First-principles data

crystal  space group  method  result
hexagonal LaPd₂  P6/mmm  r2SCAN  states at the Fermi level per eV per atom of its element (La 5d) 0.49; states at the Fermi level per eV per atom of its element (La 4f) 0.060; states at the Fermi level per eV per atom of its element (Pd 4d) 0.31
cubic La₄Mn₆O₁₉  I23  r2SCAN+U  states at the Fermi level per eV per atom of its element (La 5d) 0.044; states at the Fermi level per eV per atom of its element (La 4f) 0.028; states at the Fermi level per eV per atom of its element (Mn 3d) 0.31; states at the Fermi level per eV per atom of its element (O 2p) 0.69
tetragonal AgCu₄Mg₅  P4/mmm  r2SCAN  states at the Fermi level per eV per atom of its element (Cu 3d) 0.053; states at the Fermi level per eV per atom of its element (Ag 4d) 0.025
orthorhombic Ga₈Rh₃Yb₃  Immm  r2SCAN  states at the Fermi level per eV per atom of its element (Yb 5d) 0.34; states at the Fermi level per eV per atom of its element (Yb 4f) 1.51; states at the Fermi level per eV per atom of its element (Rh 4d) 0.55; states at the Fermi level per eV per atom of its element (Ga 4s) 0.036; states at the Fermi level per eV per atom of its element (Ga 4p) 0.28
monoclinic Au₆MgTi  C2/m  r2SCAN  states at the Fermi level per eV per atom of its element (Ti 3d) 1.51; states at the Fermi level per eV per atom of its element (Au 5d) 0.081
monoclinic Co₅Sn₄Zr₁₈  Pm  r2SCAN  states at the Fermi level per eV per atom of its element (Zr 4d) 1.03; states at the Fermi level per eV per atom of its element (Co 3d) 0.65; states at the Fermi level per eV per atom of its element (Sn 5s) 0.024; states at the Fermi level per eV per atom of its element (Sn 5p) 0.21
La3RuN  Pnma  r2SCAN  states at the Fermi level per eV per atom of its element (La 5d) 0.56; states at the Fermi level per eV per atom of its element (La 4f) 0.049; states at the Fermi level per eV per atom of its element (Ru 4d) 0.32; states at the Fermi level per eV per atom of its element (N 2p) 0.063
rhombohedral Au₄Ca₃  R3̄  r2SCAN  states at the Fermi level per eV per atom of its element (Ca 3d) 0.33; states at the Fermi level per eV per atom of its element (Au 5d) 0.043